Ti2AuNi3Al2 (space group P-4m2)
functional: MACE-MPA-0 (machine-learned potential)
shear modulus (Hill average): 46.23 GPa
Young's modulus (Hill average): 126.1 GPa
elastic constant C11: 211.3 GPa
elastic constant C12: 98.19 GPa
elastic constant C13: 147.9 GPa
elastic constant C33: 184.9 GPa